Simulation summary

A C atom (in C4H12NSi; bonded to 3 H and Si) of reacted SiMe2(NMe2)2 (split into C4H12NSi (on Ta) and C2H6N (on Ta)) on bare θ-TaN(0001), ending in Ta (adsorbed at an areal density of 1.12/nm²) was studied in r2SCAN ΔSCF on r2SCAN+rVV10 geometries (remark: not checked against measurements; the surface is metastable, as it has a lower form; other products may be lower; the hole is probably overscreened in this small cell), where its work-function-corrected C 1s BE shift (adsorbate-free surface Φ added) relative to C bonded to 3 H and Si in gas-phase Me2Si(NMe2)2 equals -0.01 eV and its final-state (screening) part of the C 1s shift (relative to C bonded to 3 H and Si in gaseous SiMe2(NMe2)2, after adding the adsorbate-free surface's work function) equals -2.19 eV.
Within r2SCAN ΔSCF on r2SCAN+rVV10 geometries, a C atom (bonded to 3 H and Al) of intact adsorbed AlMe2(OiPr) on pristine NiSi(010) in the Pnma setting with b as the smallest lattice parameter (adsorbed at an areal density of 0.44/nm²) (remark: not checked against measurements; the thin slab distorts; the surface is metastable, as it has a lower form; at best metastable, as a reacted form is lower) is found to have a core-level C 1s binding-energy shift (relative to C bonded to 3 H and Al in gaseous AlMe2(OiPr), 1.95 Å from its heavy neighbour, after adding the adsorbate-free surface's work function) of -1.47 eV, an initial-state part of the C 1s shift (relative to C bonded to 3 H and Al in gaseous AlMe2(OiPr), 1.95 Å from its heavy neighbour, after adding the adsorbate-free surface's work function) of 0.39 eV and a final-state (screening) part of the C 1s shift (relative to C bonded to 3 H and Al in gaseous AlMe2(OiPr), 1.95 Å from its heavy neighbour, after adding the adsorbate-free surface's work function) of -1.86 eV.
Within HSE06 ΔSCF on r2SCAN+rVV10 geometries, a C atom (bonded to H, O and 2 C; one of 4 alike) of intact adsorbed Ti(OiPr)4 on bare α-Al2O3(0001) (coverage 0.73 per nm²) (remark: not checked against measurements) is found to have a core-level C 1s binding-energy shift (relative to C bonded to H, O and 2 C in gaseous Ti(OiPr)4) of -0.25 eV.
Within PBEsol ΔSCF on r2SCAN+rVV10 geometries, a C atom (in C16H40N4Ta; bonded to 3 H and C; one of 9 alike) of reacted Ta(NtBu)(NEt2)3 (turned into C16H40N4Ta (with H from the slab, on O)) on (-111)-oriented monoclinic HfO2 after surface hydroxylation (2.3 × 10¹⁴ terminal and 2.3 × 10¹⁴ bridging OH groups/cm²) (adsorbed at an areal density of 0.57/nm²) (remark: not checked against measurements; other products may be lower) is found to have a core-level C 1s binding-energy shift (relative to C bonded to 3 H and C in gaseous Ta(NtBu)(NEt2)3, a mean over 9 such atoms) of -0.12 eV.
A C atom (in C5H15N2Si; bonded to 3 H and N; one of 4 alike) of the adsorbed product of the step O-H* + SiMe2(NMe2)2 → O-SiMe(NMe2)2* + CH4 on low-cristobalite SiO2 (101) facet terminated by single silanols at 4.9/nm² (adsorbed at an areal density of 0.61/nm²) was studied in PBEsol ΔSCF on r2SCAN+rVV10 geometries (remark: not checked against measurements; the product may have lower forms), where its change in C 1s binding energy from that of C bonded to one N and 3 H in bis(dimethylamino)dimethylsilane vapour equals 0.03 eV.
Within PBEsol ΔSCF on r2SCAN+rVV10 geometries, a C atom (in CH3; bonded to 3 H, and to Ga of the surface; one of 2 alike) of reacted AlMe3 (split into CH3Al (on Ga and N) and 2 × CH3 (on Ga)) on bare GaN(10-10) (coverage 1.01 per nm²) (remark: not checked against measurements; other products may be lower) is found to have a C 1s core-level shift with respect to C bound to 3 H and Al in gaseous TMA of -1.03 eV.
Within r2SCAN ΔSCF on HSE06 geometries, a C atom (bonded to 1 C at 1.55 Å and 3 Si at 1.93 to 1.96 Å; bonded to the added C; 1.1 Å into the 4H-SiC from the interface) at interstitial C (charge 0; 0.9 Å into the 4H-SiC from the interface) in a stack of SiO2/4H-SiC(1-100) interface (remark: atoms' shifts narrowly missed their lab check; one small model of the interface; includes a wider rearrangement of the stack; atoms move off their sites) is found to have a C 1s chemical shift relative to the same atom in the absence of the defect of 0.88 eV.
A C atom (bonded to 3 H and Si; one of 6 alike) of intact adsorbed SiMe3(NHSiMe3) on pristine AlN(10-10) (adsorbed at an areal density of 0.59/nm²) was studied in HSE06 ΔSCF on r2SCAN+rVV10 geometries (remark: not checked against measurements; at best metastable, as a reacted form is lower), where its core-level C 1s binding-energy shift (relative to C bonded to 3 H and Si in gaseous SiMe3(NHSiMe3)) equals 0.54 eV.